- gaseous diisopropyltellurium (Te(iPr)2), Te atom (bonded to 2 C), isolated, in vacuum: r²SCAN ΔSCF on r²SCAN+rVV10 geometries (remark: its lab check passed, but lacked some of these elements; its calibration, in a metal, may not carry over) Te 3d5/2 BE (vs. E_vac, one-point calibration to experiment) 578.97 eV